Simulation summary

With r2SCAN, we obtain for Pd in an interstitial position in wurtzite zinc oxide (remark: this charge state isn't settled) a distance between Pd and its nearest neighbor O in the +2 charge state of 2.11 Å.